Computed values

r²SCAN+rVV10 run on amorphous InGaZnO4 with 6.9 OH per nm², reaction O-H* + ZnMe2 → O-ZnMe* + CH4 (first ligand exchange), 1.16 nm² cell (remark: one patch of a glass that a learned potential made; charges from the smooth valence density) finished: q_Bader(reacting H) at the TS = 0.41 e, q_Bader(reacting Zn) at the TS = 0.99 e, q_Bader(reacting C) at the TS = -0.40 e
r²SCAN+rVV10 run on hydroxylated rutile SnO2(110), with 4.7 terminal OH and 4.7 bridging OH per nm², reaction O-H* + InMe3 → O-InMe2* + CH4 (first ligand exchange), 1.29 nm² cell (remark: other bonds change too; sensitive to the slab's thickness) finished: net Bader charge of the reacting H atom at the saddle point = 0.53 e, net Bader charge of the reacting In atom at the saddle point = 1.39 e, net Bader charge of the reacting C atom at the saddle point = -0.47 e
r²SCAN+rVV10 run on 4H-SiC(000-1), with one H on each top C atom, etch step (*Si)3CH + CH3(g) → (*Si)3C• + CH4(g) (CH3• taking H), 0.98 nm² cell (remark: on the hexagonally stacked one of this polytype's two terraces; charges from the smooth valence density) finished: net Bader charge on the H atom involved in the reaction at the transition state = 0.15 e